compound; space group; case; theory; remark; result
NaAlNBr; R3m; at 3 GPa; PET-MAD-S 1.6 (machine-learned potential); -; cell volume per atom 20.9 Å³ per atom
W6LiSe8; No. 148; -; GFN1-xTB (tight binding); -; "elastic constant C44 33.61 GPa; Voigt-Reuss-Hill Poisson ratio ν_VRH 0.329; aggregate compressional wave velocity V_P 3.075 km s⁻¹; transverse wave speed c_T in a polycrystalline solid 1.553 km s⁻¹; Θ_D (elastic) 192.3 K"
K3PS2Se2; Fmm2; -; LDA; -; theoretical energy band gap 1.92 eV
NbAs2; No. 139; -; LDA (VWN)+SOC; doubtful; avg. Fermi velocity v_F 7.998 10⁵ m/s
wurtzite SiGe; -; -; LDA; -; "Voigt–Reuss–Hill shear modulus 56.05 GPa; E_VRH 138.1 GPa; energy relative to the P3m1 phase 3.73 meV/atom; Voigt-Reuss-Hill Poisson ratio ν_VRH 0.232; theoretical Vickers hardness (H_v, empirical model) 8.464 GPa"
BiZrBaNaO6; No. 216; (001)-plane biaxial strain: +1%; WC; -; theoretical energy band gap 1.28 eV
YLaC2I2; No. 8; (001)-plane biaxial strain: +3.6%; PBE+D3(BJ); -; "maximum first-shell bond length around lanthanum 2.911 Å; out-of-plane strain ε_⊥ for the (001) orientation -2.334 %"
SnSTe; No. 216; -; HSE; -; theoretical energy band gap 0.00 eV